{"formula": "monoclinic-phase HfO2(010) capacitor with W(110) electrodes and 5.6 excess O atoms per nm²", "case": "H on O's site (1.8 Å into the monoclinic HfO2(010) from the electrode's outer plane; nearest its centre are H at 0.0 Å, W at 1.9 Å and Hf at 2.1 Å) in a stack", "xc": "PBEsol on r2SCAN geometries", "remark": "atoms' shifts narrowly missed their lab check; one small model of the interface; includes a wider rearrangement of the stack", "defect-induced W 4f BE shift in the initial-state approximation (one atom, 1.9 Å from the defect center) [eV]": -0.44, "defect-induced Hf 4f BE shift in the initial-state approximation (one atom, 2.1 Å from the defect center) [eV]": -0.12, "defect-induced Hf 4f BE shift in the initial-state approximation (one atom, 2.2 Å from the defect center) [eV]": -0.24, "defect-induced O 1s BE shift in the initial-state approximation (one atom, 2.4 Å from the defect center) [eV]": 0.08, "defect-induced O 1s BE shift in the initial-state approximation (one atom, 2.5 Å from the defect center) [eV]": -0.19, "initial-state contribution to the defect-induced O 1s binding-energy shift ΔEB of an individual atom 2.7 Å from the defect center (algebraically lower of 2 distinct shifts at that distance) [eV]": -0.87}